Computed values

| Formula | Space group | Case | Method | Remark | Surface energy [J m⁻²] |
|---|---|---|---|---|---|
| (010) orthorhombic Al2W3N6 surface | Cmcm | - | r2SCAN meta-GGA | perhaps lowered by a distortion | 2.65 |
| (101) orthorhombic Ca6NiCu5As6 surface | Amm2 | treated as non-magnetic | r2SCAN meta-GGA | - | 0.85 |
| (001) orthorhombic Ti7Ta2O7N2 surface | Amm2 | - | r2SCAN meta-GGA | - | 2.04 |
| (211) tetragonal Fe13Co3 surface | P4/mmm | - | r2SCAN meta-GGA | - | 2.74 |
| (310) cubic Sr3AsBr3 surface | Pm-3m | - | r2SCAN meta-GGA | - | 0.44 |
| (510) monoclinic Sc4V6C9 surface | Cm | - | r2SCAN meta-GGA | - | 1.34 |
| (010) orthorhombic PbBe3O4 surface | Ama2 | - | r2SCAN meta-GGA | - | 0.90 |
| (30-31) hexagonal BaRu2Al9 surface | P6/mmm | - | r2SCAN meta-GGA | - | 1.32 |